Simulation summary

alpha-quartz SiO₂ (space group #154), substitutional fluorine impurity at the oxygen site adjacent to a substitutional hafnium impurity at the silicon site, charge +1, atom: Hf with 6 O at 1.89 to 2.84 Å, part of the defect / HSE06 ΔSCF on r2SCAN geometries (remark: such values missed their lab check, which had only other elements; the frozen core may make Hf's shifts 10 to 20% too large) / ΔEB(Hf 4f) relative to Hf_Si (q = 0): 1.62 eV
amorphous In-Ga-Zn-O (In:Ga:Zn = 1:3:2), O atom (bonded to 1 In, 1 Ga and 1 Zn; 2.70 Å from the defect) at an O vacancy holding two H (charge +2; as one H on metal and a hydroxyl; the missing O was bonded to 1 Ga and 3 Zn; nearest metals Ga at 1.7 Å, Zn at 2.1 Å, Zn at 2.2 Å, Zn at 2.7 Å and Ga at 3.0 Å) / r²SCAN (remark: such values missed their lab check; a learned potential made the glass; includes a lasting rearrangement of the glass) / electric quadrupole coupling constant C_Q of the O-17 nucleus: 4.35 MHz / EFG tensor asymmetry: 0.52
Si(100)-(2×1) surface with every surface dimer terminated by one H per atom, etch step (*Si)2(*SiH)SiF + HCl(g) → (*Si)2SiClF + *SiH2 (HCl breaking the Si-Si dimer bond), 1.18 nm² cell / r2SCAN+rVV10 (remark: not checked against measurements) / reactant adsorption energy before reaction (negative means binding): -0.23 eV / E(product) − E(separated reactants): -1.12 eV
the reaction Ni(iPr-amd)2(g) + 2/3 Si3H8(g) → NiSi2(s) + 2 CH3CH(CH3)NCCH2(g) + 2 CH3CN(g) + C2H2(g) + 20/3 H2(g), iPr-amd: N,N'-diisopropylacetamidinate / r2SCAN+rVV10//rev-vdW-DF2 (remark: this method missed its lab check, putting depositions too far uphill) / reaction energy from total electronic energies: 7.97 eV / Gibbs reaction energy at 200 °C, all gases at 1 bar each: -0.25 eV / Gibbs reaction energy at 300 °C, all gases at 1 bar each: -1.67 eV / Gibbs reaction energy at 400 °C, all gases at 1 bar each: -3.10 eV
gas-phase dissociation Si(NMe2)2(OH) → Si(NMe2)2 + OH / ωB97M-V//ωB97X-D3(BJ) (remark: not checked against measurements) / dissociation energy at 0 K: 3.32 eV
CH₄/Cu(111) / optB88-vdW//rev-vdW-DF2 (remark: the same calculation in rev-vdW-DF2 missed its lab check) / E_ads (negative if bound): -0.16 eV
AlH₂F/Mo(110) / detailed balance with unit sticking on optB88-vdW//rev-vdW-DF2 (remark: the same calculation in rev-vdW-DF2 missed its lab check on binding energies; some starts fell apart, so it may be short-lived) / common logarithm of the desorption rate coefficient k_des in s⁻¹ at 200 °C: -13.8 / common logarithm of the desorption rate coefficient k_des in s⁻¹ at 300 °C: -8.5 / common logarithm of the desorption rate coefficient k_des in s⁻¹ at 400 °C: -4.9
gas-phase ion-pair formation e⁻ + NbEtCl4 → NbCl4⁻ + C2H5⁺ + e⁻ / B2GP-PLYP-D3(BJ)//ωB97X-D3(BJ) (remark: not checked against measurements) / Eth (thermochemical, 0 K): 7.26 eV